DFT results

At the r2SCAN+rVV10 level, tetragonal (P42/nmc) HfO₂:Sc,F with Sc at a cation-site fraction of 12.5% and F at an anion-site fraction of 6.25% (unstressed, disorder represented by a single Hf₂₈Sc₄O₆₀F₄ quasirandom cell) (remark: the tetragonal cell is distorted, and is tetragonal only on average) shows a Z*(Sc), mean of 3.83 e, a Z*(Hf), mean of 5.17 e, a Z*(O), mean of -2.56 e and a Z*(F), mean of -1.55 e.

According to r2SCAN+rVV10, polar Pca2₁ HfO₂ containing Sc on 6.25% of cation sites together with compensating O-site vacancies on 1.56% of O sites ((001)-oriented film at -1% biaxial strain, single Hf₃₀Sc₂O₆₃ special quasirandom structure) has a Z*(Sc), mean of 3.91 e, a Z*(Hf), mean of 5.18 e and a Z*(O), mean of -2.59 e.

According to r2SCAN+rVV10, monoclinic (P21/c) HfO2 with Sc on 6.25% of the cation sites and compensating vacancies on 1.56% of the O sites (stress-free, one quasi-random Hf30Sc2O63 cell) has a Z*(Sc), mean of 3.86 e, a Z*(Hf), mean of 5.11 e and a Z*(O), mean of -2.56 e.

At the r2SCAN+rVV10 level, Sc-doped monoclinic Hf₀.₅Zr₀.₅O₂ (P21/c) with Sc on 12.5% of cation sites and charge-compensating vacancies on 3.12% of O sites (polar-phase (001) in-plane lattice, ε_∥ = +2%, this phase in its lowest-energy epitaxial orientation, single quasirandom Hf₁₄Zr₁₄Sc₄O₆₂ supercell) shows a Z*(Sc), mean of 3.89 e, a Z*(Hf), mean of 5.12 e, a Z*(Zr), mean of 5.18 e and a Z*(O), mean of -2.58 e.

At the r2SCAN+rVV10 level, wz-AlN with Sc on 41.7% of all cation sites, added plane by plane to adjacent (0001) layers (supercell of Al₂₈Sc₂₀N₄₈, σ_ij = 0 for all components) shows a mean Z*_⊥(Sc), perpendicular to c of 3.17 e, a Z*_33(Sc), mean, with axis 3 along c of 2.86 e, a mean Z*_⊥(Al), perpendicular to c of 2.60 e, a Z*_33(Al), mean, with axis 3 along c of 2.93 e, a mean Z*_⊥(N), perpendicular to c of -2.84 e and a Z*_33(N), mean, with axis 3 along c of -2.90 e.

According to r2SCAN+rVV10, tetragonal P42/nmc ZrO₂ with Sc substituting 6.25% of the cation sites and charge-compensating vacancies on 1.56% of the O sites (unstressed, disorder represented by a single Zr₃₀Sc₂O₆₃ quasirandom cell) has a Z*(Sc), mean of 3.98 e, a Z*(Zr), mean of 5.42 e and a Z*(O), mean of -2.71 e.

At the r2SCAN+rVV10 level, Sc-doped monoclinic ZrO₂ (P21/c) with Sc on 6.25% of cation sites and charge-compensating vacancies on 1.56% of O sites (polar-phase (001) in-plane lattice, ε_∥ = -1%, this phase in its lowest-energy epitaxial orientation, single quasirandom Zr₃₀Sc₂O₆₃ supercell) shows a Z*(Sc), mean of 3.91 e, a Z*(Zr), mean of 5.28 e and a Z*(O), mean of -2.64 e.

At the r2SCAN+rVV10 level, P21/c Hf₀.₅Zr₀.₅O₂ with 3.12% of the cations replaced by Sc and 3.12% by P (unstressed, disorder represented by a single Hf₁₅Zr₁₅ScPO₆₄ quasirandom cell) shows a Z*(Sc), mean of 3.98 e, a Z*(Hf), mean of 5.21 e, a Z*(Zr), mean of 5.22 e, a Z*(P), mean of 4.14 e and a Z*(O), mean of -2.57 e.

According to r2SCAN+rVV10, monoclinic (P21/c) Hf0.5Zr0.5O2 with Sc on 6.25% of the cation sites and compensating vacancies on 1.56% of the O sites (clamped to the polar phase's (001) plane at +2% biaxial strain, in its own lowest orientation, one quasi-random Hf15Zr15Sc2O63 cell) has a Z*(Sc), mean of 3.89 e, a Z*(Hf), mean of 5.14 e, a Z*(Zr), mean of 5.23 e and a Z*(O), mean of -2.59 e.

According to r2SCAN+rVV10, polar Pca2₁ ZrO₂ containing Sc on 18.8% of cation sites together with compensating O-site vacancies on 4.69% of O sites (unstressed, disorder represented by a single Zr₂₆Sc₆O₆₁ quasirandom cell) (remark: a more distorted form of the stress-free polar phase is lower) has a Z*(Sc), mean of 3.89 e, a Z*(Zr), mean of 5.30 e and a Z*(O), mean of -2.64 e.

According to r2SCAN+rVV10, Pca2₁ Hf₀.₅Zr₀.₅O₂ with Sc on 6.25% and W on 3.12% of the cation sites (unstressed, disorder represented by a single Zr₁₅Hf₁₄Sc₂WO₆₄ quasirandom cell) has a Z*(Sc), mean of 4.05 e, a Z*(Hf), mean of 5.27 e, a Z*(Zr), mean of 5.34 e, a Z*(W), mean of 6.69 e and a Z*(O), mean of -2.64 e.

At the r2SCAN+rVV10 level, tetragonal P42/nmc HfO₂ with Sc substituting 12.5% of the cation sites and charge-compensating vacancies on 3.12% of the O sites (polar-phase (111) in-plane lattice, ε_∥ = +2%, this phase in its lowest-energy epitaxial orientation, single quasirandom Hf₂₈Sc₄O₆₂ supercell) (remark: the tetragonal cell is distorted, and is tetragonal only on average) shows a Z*(Sc), mean of 3.87 e, a Z*(Hf), mean of 5.16 e and a Z*(O), mean of -2.58 e.

According to r2SCAN+rVV10, wurtzite GaN with Sc on 66.7% of the cation sites (stress-free, one quasi-random Sc32Ga16N48 cell) has a mean Z*_⊥(Sc), perpendicular to c of 3.14 e, a Z*_33(Sc), mean, with axis 3 along c of 3.64 e, a mean Z*_⊥(Ga), perpendicular to c of 2.84 e, a Z*_33(Ga), mean, with axis 3 along c of 3.17 e, a mean Z*_⊥(N), perpendicular to c of -3.04 e and a Z*_33(N), mean, with axis 3 along c of -3.48 e.

According to r2SCAN+rVV10, the tetragonal P42/nmc phase of ZrO₂ with Sc on 6.25% of the cation sublattice, 1.56% of O sites vacant for charge compensation and a further 1.56% vacant without compensation (unstressed, disorder represented by a single Zr₃₀Sc₂O₆₂ quasirandom cell) has a Z*(Sc), mean of 4.03 e, a Z*(Zr), mean of 5.37 e and a Z*(O), mean of -2.73 e.

According to r2SCAN+rVV10, P21/c ZrO₂ co-doped with 3.12% Sc on the cation sublattice and 1.56% F on the anion sublattice (unstressed, disorder represented by a single Zr₃₁ScO₆₃F quasirandom cell) has a Z*(Sc), mean of 3.99 e, a Z*(Zr), mean of 5.29 e, a Z*(O), mean of -2.64 e and a Z*(F), mean of -1.53 e.